First-principles data

With r2SCAN meta-GGA, we obtain for hexagonal ScZrN2 in P63/mmc, hexagonal a formation energy of -2.04 eV per atom.

With r2SCAN meta-GGA, we obtain for the tetragonal ZnSb2O6 (110) surface in P42/mnm, tetragonal an ionization potential of 7.60 eV.

With DFT (PBEsol), we obtain for orthorhombic Ag in Pnnm, orthorhombic a computed band gap of 0.00 eV. When Ag (phase not stated) is measured, the band gap is 0 eV (a metal, no gap).

With r2SCAN meta-GGA, we obtain for tetragonal LiMgAs in I-4m2, tetragonal a volume of 19.4 Å³ per atom.

Calculations on hexagonal Sc2NS in P63/mmc, hexagonal (spin-orbit: if heavy) with phonons alone in r2SCAN, at 300 K yield a phonon-limited resistivity at 300 K of 26.87 μΩ cm and a mean free path of electrons at 300 K in r2SCAN, with any correction for spin-orbit coupling of 5.9 nm.

Calculations on tetragonal CrWO4 in P-421m, tetragonal with HSE06 hybrid DFT yield a computed band gap of 1.74 eV.

With r2SCAN+rVV10, we obtain for orthorhombic Sr2PdO3 in Immm, orthorhombic a formation energy of -2.35 eV per atom.

Calculations on rhombohedral SiSF8 in R3, rhombohedral with r2SCAN+rVV10 yield a formation energy of -2.54 eV per atom.

Calculations on monoclinic ScWB4 in P2/m, monoclinic (temperature: 600, bands: hse06, doping: 20) with Boltzmann transport in two models of scattering (r2SCAN's bands fitted to HSE06's, with spin-orbit coupling) yield a two-signed Seebeck coefficient at 600 K of -38 μV/K.

With r2SCAN meta-GGA, we obtain for rhombohedral TbDyTe2 in R-3m, rhombohedral a width of the hyperbolic range of photon energy of 0.00 eV, a chroma C* of 41, a lightness L* of 62, a redness a* of 12, a yellowness b* of 39 and a least plasma energy over polarisations of 5.88 eV.

Calculations on the cubic Li2AuSn (110) surface in F-43m, cubic with r2SCAN meta-GGA yield a surface energy of 0.75 J/m².

With r2SCAN+rVV10, we obtain for rhombohedral Na3SbTe3 in R3c, rhombohedral a formation energy of -0.76 eV per atom.